Task: estimate the r2SCAN+rVV10 with HSE06 band edges result for interstitial Cl (Cl_i) in zinc-blende ZnTe (chemical potentials referenced to the elemental phases) (remark: a lower state may be missing; not checked against measurements).
Answer: formation energy with Fermi level in mid gap 0.60 eV and most stable charge with Fermi level in mid gap -1 e